DFT results

When MoOCl4 adsorbed on methylated amorphous SiO2 (a model of SiOCH), with 2.8 Si-CH3 and 1.4 OH per nm² (1.45 nm² cell) is calculated with transition-state theory on ωB97M-V//r2SCAN+rVV10 (remark: not checked against measurements; one patch of a glass that a learned potential made; the slab may have a lower form), the Arrhenius activation energy of molecular desorption at 250 °C is 0.74 eV, the log10 k<sub>des</sub> (k<sub>des</sub> in s⁻¹) for desorption of the intact molecule at 150 °C is 8.6, the log10 k<sub>des</sub> (k<sub>des</sub> in s⁻¹) for desorption of the intact molecule at 250 °C is 10.3, the log10 k<sub>des</sub> (k<sub>des</sub> in s⁻¹) for desorption of the intact molecule at 350 °C is 11.4 and the log10 k<sub>des</sub> (k<sub>des</sub> in s⁻¹) for desorption of the intact molecule at 450 °C is 12.2.
When bis(tert-butylimido)bis(dimethylamido)molybdenum adsorbed on a full inhibitor layer of butanal (bound by butanal → C4H7O* + ½ H2; 4.0 per nm²), less one molecule per cell, on bare W(110) (1.48 nm² cell) is calculated with transition-state theory on optB88-vdW//r2SCAN+rVV10 (remark: not checked against measurements; with estimated vibrations), the Arrhenius activation energy of molecular desorption at 250 °C is 1.16 eV, the log10 k<sub>des</sub> (k<sub>des</sub> in s⁻¹) for desorption of the intact molecule at 150 °C is 5.9, the log10 k<sub>des</sub> (k<sub>des</sub> in s⁻¹) for desorption of the intact molecule at 250 °C is 8.5 and the log10 k<sub>des</sub> (k<sub>des</sub> in s⁻¹) for desorption of the intact molecule at 350 °C is 10.3.
When tetrakis(tert-butoxo)hafnium adsorbed on a full inhibitor layer of butanethiol (bound by BuSH + OH* → C4H9S* + H2O; 3.3 per nm²), less one molecule per cell, on amorphous HfO2 with 6.7 OH per nm² (1.19 nm² cell) is calculated with transition-state theory on ωB97M-V//r2SCAN+rVV10 (remark: not checked against measurements; crowded by its periodic images; one patch of a glass that a learned potential made; with estimated vibrations), the Arrhenius activation energy of molecular desorption at 250 °C is 1.13 eV, the log10 k<sub>des</sub> (k<sub>des</sub> in s⁻¹) for desorption of the intact molecule at 150 °C is 7.4, the log10 k<sub>des</sub> (k<sub>des</sub> in s⁻¹) for desorption of the intact molecule at 250 °C is 10.0 and the log10 k<sub>des</sub> (k<sub>des</sub> in s⁻¹) for desorption of the intact molecule at 350 °C is 11.7.
When (1-ethyl-1,4-cyclohexadiene)(ethylbenzene)ruthenium adsorbed on amorphous Si<sub>3</sub>N<sub>4</sub> with 4.3 NH<sub>2</sub> and 4.3 NH per 100 Å² of surface (1.16 nm² cell) is calculated with transition-state theory on HSE06-D3(BJ)//r2SCAN+rVV10 (remark: not checked against measurements; crowded by its periodic images; one patch of a glass that a learned potential made; the slab has a lower form), the Arrhenius activation energy of molecular desorption at 250 °C is 1.05 eV, the log10 k<sub>des</sub> (k<sub>des</sub> in s⁻¹) for desorption of the intact molecule at 150 °C is 5.7, the log10 k<sub>des</sub> (k<sub>des</sub> in s⁻¹) for desorption of the intact molecule at 250 °C is 8.1, the log10 k<sub>des</sub> (k<sub>des</sub> in s⁻¹) for desorption of the intact molecule at 350 °C is 9.7 and the log10 k<sub>des</sub> (k<sub>des</sub> in s⁻¹) for desorption of the intact molecule at 450 °C is 10.8.